Simulation summary

With GGA-PBEsol, we obtain for CsNbS2 [P-6m2, no. 187] a formation energy of -1.21 eV per atom.
With PET-OMAD-S (machine-learned potential), we obtain for Ca5Cd4Al [P4/mmm, no. 123] a formation energy of -0.34 eV per atom.
Calculations on Si2GeSn [P2/m, no. 10] ((010) plane strained biaxially by +1.5%, remaining dimensions unchanged) with GFN1-xTB (tight binding) yield an energy relative to the unstrained cell of 5.245 meV/atom and a mean in-plane stress, positive in tension of 2.162 GPa.
Calculations on AuCu3 [Pmm2, no. 25] with HSE06 hybrid DFT yield a density of states within about 0.2 eV of the Fermi level of 0.240 states/eV per atom and a mean Fermi velocity of 12.04 10⁵ m/s.
With SCAN, we obtain for CaAgBi [P-6m2] (remark: doubtful: it includes the strain energy of another functional's geometry) a formation energy of -0.59 eV per atom.
Calculations on Ge3Sn4 [P-3m1, no. 164] with BEEF-vdW yield a density of states within about 0.2 eV of the Fermi level of 0.509 states/eV per atom.
Calculations on BaSrCaLaTe4 [P2/m] with r2SCAN meta-GGA yield a volume of 36.6 Å³ per atom.
Calculations on TiPt3Cu2 [Cmmm, no. 65] with HISS+SOC yield a density of states within about 0.2 eV of the Fermi level of 0.264 states/eV per atom.
With mBJ, we obtain for CsIO3 [R3m] (-1.6% biaxial strain in the (0001) plane) a hole mass (harmonic mean over directions) of 1.001 m_e.
With HSE06 hybrid DFT, we obtain for PbBiPO6 [P312, no. 149] a theoretical band gap of 2.17 eV.
With GGA-PBEsol, we obtain for Mg3Nb2O8 [C2/m] (-3% uniaxial strain along [100]) a volume of 11.7 Å³ per atom.
Calculations on CoPd7 [Fm-3m, no. 225] with PET-OMat-S (machine-learned potential) yield a bulk modulus of 157 GPa.
Calculations on MnF3 [C2/c] (spins up-up-down-down) with WC yield a theoretical band gap of 0.00 eV.
Calculations on Co4ZnIn3 [P4/mmm, no. 123] with HSE06 hybrid DFT yield a theoretical band gap of 0.00 eV.
With MACE-MPA-0 (machine-learned potential), we obtain for HfFe4Zn2Ge [P4/mmm, no. 123] a shear modulus (Hill average) of 48.46 GPa, a Young's modulus (Hill average) of 130.1 GPa, an elastic constant C11 of 229.3 GPa, an elastic constant C12 of 43.65 GPa, an elastic constant C13 of 128.6 GPa and an elastic constant C33 of 192.5 GPa.
Calculations on Cr5Se4 [I4/m, no. 87] with GGA-PBEsol yield a density of states within about 0.2 eV of the Fermi level of 0.991 states/eV per atom.